With transition-state theory on RPBE//r²SCAN+rVV10, we obtain for the reaction SbH3(g) → SbH2* + H* (dissociative adsorption; SbH2 goes to the In atom and H to the As atom) at two bonded surface atoms (bare In and bare As) on clean InAs (110) (1.57 nm² cell) (remark: r2SCAN+rVV10 missed its lab check on barriers) a log10 of the rate of crossing the barrier in s⁻¹ (from the gas at 1 Torr, per free site, 400 °C) of -4.5, a log10 of the rate of crossing the barrier in s⁻¹ (from the gas at 1 Torr, per free site, 550 °C) of -3.1 and a log10 of the rate of crossing the barrier in s⁻¹ (from the gas at 1 Torr, per free site, 700 °C) of -2.2. Calculations on Ba on Hf's site next to W on Hf's site in monoclinic HfO2 [P21/c] (charge -2, spin 1, about C1 symmetry, nucleus: Ba with 8 O at 2.35 to 3.34 Å, part of the defect, 3.38 Å from the atom with the most spin) with DFT-HSE06 yield a quadrupole coupling eQVzz/h of ¹³⁷Ba of 119 MHz, a field-gradient asymmetry η of 0.05 and a net spin on the atom (in its Voronoi cell) of 0.001 electrons. Calculations on Ge-doped rock-salt MgO with 2 Mg vacancies (2 Ge for Mg in 16 formula units) (lowest arrangement found, stress-free, space group P4mm, pseudocubic axes a ≤ b ≤ c, single domain at 0 K and fixed strain) with DFT-PBEsol (remark: the same calculation in r2SCAN+rVV10 missed its lab check; functionals disagree over twofold along one direction; functionals disagree on whether it's polar; r2SCAN+rVV10 misses the rise in permittivity seen in real (Be,Mg)O films) yield a mean static permittivity of 13.9, a static permittivity along a of 22.8, a static permittivity along b of 9.51 and a static permittivity along c of 9.51. With DFT-r2SCAN, we obtain for cubic BaZrO3 (barium zirconate) [Pm-3m] (cubic perovskite structure, in tension along [100], other stresses relaxed) (remark: past the first instability in r2SCAN) a transverse strain (perpendicular to the load and to [010], at 5% tensile strain) of -1.0 %, a transverse strain (perpendicular to the load and to [010], at 7.5% tensile strain) of -1.4 %, a transverse strain (perpendicular to the load and to [010], at 10% tensile strain) of -1.8 %, a transverse strain (perpendicular to the load and to [010], at 12.5% tensile strain) of -2.1 %, a transverse strain (perpendicular to the load and to [010], at 15% tensile strain) of -2.4 % and a transverse strain (perpendicular to the load and to [010], at 17.5% tensile strain) of -2.7 %. Calculations on Nb diffusion by exchange with a vacancy in hexagonal ZrB2 (zirconium diboride) [P6/mmm] (on Zr's site, paired with a vacancy of Zr, rich limits set by the pure elements or spontaneous vacancies, ignoring other compounds) with RPBE on r²SCAN geometries (remark: the same calculation in r2SCAN missed its lab check; may not be converged with the cell's size; diffusion in real samples may be far faster) yield an activation energy of diffusion with equilibrium vacancies (Zr-rich) of 11.18 eV and an activation energy of diffusion with equilibrium vacancies (B-rich) of 8.20 eV. With RPBE, we obtain for Ni at the coincidence interface of Mo(110) with TiN(001) (one solute atom per 0.84 nm², matched at 12:10 surface cells, rotated by 26.2°, TiN strained by -1.9% and -4.1%) (remark: not checked against measurements; an idealized interface, with no sites tried inside the TiN) a segregation energy from a substitutional site in bulk Mo (negative if bound) (most stable site) of -1.56 eV. Calculations on gaseous Hf(NiPr2)(OMe)3 (name: (diisopropylamido)trimethoxohafnium) with ωB97M-V//ωB97X-D3(BJ) yield a change in the cation's energy on relaxing from the neutral's geometry of -0.56 eV. With transition-state theory on r²SCAN+rVV10 with PBEsol's prefactor, we obtain for a single Ag adatom at a B step (with a triangular microfacet) of Zr(0001) (remark: this method missed its lab check on barriers; the slab's magnetism may be an artefact; the prefactor is assumed, and may be tenfold off) a rate per path of descending the step by exchange (25 °C) of 26000 s⁻¹, a rate per path of descending the step by exchange (100 °C) of 930000 s⁻¹, a rate per path of descending the step by exchange (250 °C) of 5.4e+07 s⁻¹ and a rate per path of descending the step by exchange (400 °C) of 5.1e+08 s⁻¹. With RPBE+D4, we obtain for Pt at the Cu(111)/bilayer graphene coincidence interface (one solute atom per 0.66 nm², matched at 12:13 surface cells, rotated by 16.1°, graphene strained by -1.5% and -1.5%) (remark: the same calculation in r2SCAN missed its lab check; an idealized interface, with no sites tried inside the graphene) a Rice-Wang change in the work of separation per solute atom (negative if embrittling) (solute on the graphene fracture surface) of 5.03 eV. Calculations on GaMe3 adsorbed on α-cristobalite SiO2(101) with 4.9 OCH3 per nm² (coverage 0.61 per nm², reacted: split into GaC2H6 (on O) and C2H6 (with CH3 from the surface, unbound), 1 Ga-C bond opened) with r²SCAN+rVV10 (remark: not checked against measurements; other products may be lower) yield a reactive adsorption energy from the gas (negative if exothermic) of -2.37 eV. Calculations on Pt(CH3)3Cp adsorbed on Si-terminated PtSi(011) (axes b < a < c) precovered with 5.7 Cl per nm² (1.58 nm² cell) with optB88-vdW//rev-vdW-DF2 (remark: the same calculation in rev-vdW-DF2 missed its lab check on clean surfaces) yield a formation energy (against Pt(CH3)3Cp(g)) of -0.60 eV. With harmonic transition-state theory on r²SCAN+rVV10//rev-vdW-DF2, we obtain for the reaction SiH4* + Cl* → SiH3* + HCl* on Mo(321) precovered with 7.2 Cl per nm² (1.11 nm² cell) (remark: the same calculation in rev-vdW-DF2 missed its lab check on clean surfaces' barriers; an adsorbed state may be short-lived; it may split as it lands; the barrier may be far too high, as the path may not begin at the reactant's lowest pose; the layer rearranges into a higher form than its reference, and a lower one may exist; the path's real top is probably higher; a lower path, on which other bonds change too, may exist; only an estimate, as no saddle converged) a log10 of the forward rate constant in s⁻¹ (200 °C, per site at unit coverages) of -21.1, a log10 of the forward rate constant in s⁻¹ (300 °C, per site at unit coverages) of -15.2 and a log10 of the forward rate constant in s⁻¹ (400 °C, per site at unit coverages) of -11.0. With HSE06+D3(BJ)//r²SCAN+rVV10, we obtain for an adsorbed bismuth cluster of 4 atoms on clean MgO(100) (unreacted with the surface) (remark: the same calculation in r2SCAN+rVV10 missed its lab check) an energy of the heaped or upright form less the flat-lying form of -1.35 eV. Calculations on the removal of one surface atom as SiH3(g) on Si(111), with one H on each top Si atom, after adsorbing 3.5 H per nm² (1.15 nm² cell) with r²SCAN+rVV10 (remark: not checked against measurements; a rebuilt layer, which a real surface needn't reach; an upper bound) yield a removal energy (at the easiest site found, with any ligands taken from the surface) of 3.01 eV. With LAK on r²SCAN geometries, we obtain for a Zn atom (bonded to 4 O; 3.51 Å from the defect) at interstitial H (charge -1; as H on metal; nearest metals Ga at 1.6 Å, Zn at 2.2 Å, Ga at 2.5 Å, Zn at 2.9 Å and Zn at 3.0 Å) in a-Ga-Zn-O (cation ratio Ga:Zn = 1:1) (remark: such values missed their lab check; a learned potential made the glass; usually not the lowest form at this charge) a quadrupole coupling C_Q of ⁶⁷Zn of -29.7 MHz. With r²SCAN+rVV10, we obtain for the reaction Al-N-H* + Ti(NMe2)4 → Al-N-Ti(NMe2)3* + HNMe2 (next cycle's ligand exchange; following N-H* + AlMe3 → N-AlMe2* + CH4 and then N-AlMe2* + NH3 → N-AlMe(NH2)* + CH4 and then N-AlMe(NH2)* + NH3 → N-Al(NH2)2* + CH4; the grafted Al is bonded to one N and two NH2 of the surface) on (0001) face of β-Si3N4 bearing 6.0 NH2 and 6.0 NH per 100 Å² (1.50 nm² cell) a highest occupied level of the slab (after the step, with any gaseous product gone, relative to vacuum) of -4.35 eV, a lowest unoccupied level of the slab (after the step, with any gaseous product gone, relative to vacuum) of -1.19 eV and a change in the cell's outward dipole (after the step, with any gaseous product gone, from the surface before the step) of -0.37 e Å. With rev-vdW-DF2, we obtain for IrO(MeCp) adsorbed on Ir(100) (remark: this method missed its lab check; an adsorbate's ring lies on the surface, and has nearly left its metal) a formation energy (against Ir(s), CH4(g), H2O(g) and H2(g)) of 4.87 eV. With DD-PBE0, we obtain for interstitial O in amorphous In-Zn oxide (In:Zn = 2:1) (at a site where it rests at charge 0 as a peroxide ion, with O bonded to In at 2.16 Å, In at 2.36 Å, In at 2.43 Å, In at 2.57 Å, and O bonded to In at 2.20 Å, In at 2.31 Å) (remark: a learned potential made the glass; not checked against measurements, and a related check on crystals missed; a single hole may be bound too weakly; one site in one model; includes a lasting rearrangement of the glass; a lower form of another sort isn't counted) a transition level below conduction band (0/-1) of 0.43 eV and a transition level above valence band (0/-1) of 2.11 eV. With DFT-r2SCAN, we obtain for cubic CdTe (cadmium telluride) [F-43m] (in shear on (111) along [-1-12], other stresses relaxed) (remark: past the first instability in r2SCAN) a shortest Cd-Te distance (among the unstrained crystal's neighbours, at the highest stress) of 2.79 Å and a longest Cd-Te distance (among the unstrained crystal's neighbours, at the highest stress) of 3.08 Å. Calculations on the reaction Al(acac)I* → AlI* + acac* on Al-terminated Ni2Al3(10-11) (acac: acetylacetonate) with harmonic transition-state theory on rev-vdW-DF2 (remark: this method missed its lab check on barriers) yield a log10 of the forward rate constant in s⁻¹ (200 °C) of 2.8, a log10 of the forward rate constant in s⁻¹ (300 °C) of 4.7, a log10 of the forward rate constant in s⁻¹ (400 °C) of 6.1 and a log10 of the backward rate constant in s⁻¹ (300 °C, per site at unit coverages) of 5.5. Calculations on K incorporated on the Ga sublattice (K_Ga) in β-gallium(III) oxide (on the Ga site with 4 O neighbours at a mean 1.84 Å, net spin 4 μB at charge +2 and 3 μB at charge +1, in a metastable form at charge +1) with DFT-HSE06 (remark: the same atoms are lower as another defect; the spin is unsure; from an extrapolated curve; such barriers missed their lab check, and real ones can be far lower) yield a classical capture barrier from the configuration-coordinate curves (electron capture at charge +2) of 1.41 eV and a Marcus capture barrier (electron capture at charge +2) of 1.63 eV. Calculations on the aqueous cleavage of the Si-O bond of Si(OH)3-OB(OH)3⁻ (a cluster model of borosilicate glass) by HF with HCl (3 further explicit waters, etchant at 1 mol/L, its parts already together, associative path) with PBE0-D3(BJ)/SMD//B3LYP-D4 (remark: this method missed its lab check; in ωB97M-V/SMD it lies below a neighboring minimum, so is no barrier from that side) yield a Gibbs energy of the second transition state relative to the separated reactants (H transfer, 25 °C) of -11.4 kJ/mol and a Gibbs energy of the fourth transition state relative to the separated reactants (H transfer, 25 °C) of -8.5 kJ/mol. Calculations on a Zn atom (with a share of the trapped electrons; neighbours O at 1.91, 1.96 and 2.48 Å; nearest metal Ga at 2.51 Å; 1.54 Å from the defect) at an O vacancy holding one H (charge -1; as H on metal; the missing O was bonded to 1 In, 1 Ga and 2 Zn; nearest metals Zn at 1.5 Å, Ga at 1.7 Å, Zn at 2.0 Å, In at 2.6 Å and Ga at 3.5 Å) in a-In–Ga–Zn–O with cation ratio In:Ga:Zn = 1:3:6 with r²SCAN ΔSCF (remark: not checked against measurements; a learned potential made the glass; metals trap two of the electrons, and in HSE06 such forms are almost never as stable as charge +1; without the cell's charged background, about 0.2 eV higher per unit of positive charge) yield a core-level Zn 2p binding-energy shift (relative to its element's mean in the defect-free film) of 0.31 eV. With DFT-PBEsol, we obtain for Mo replacing Si at the (011) twin boundary in NiSi with the MnP structure (one solute atom per 0.66 nm²) (remark: not checked against measurements) a Rice-Wang change in the work of separation per solute atom (negative if embrittling) (solute at its most stable site on either fracture surface) of -0.56 eV.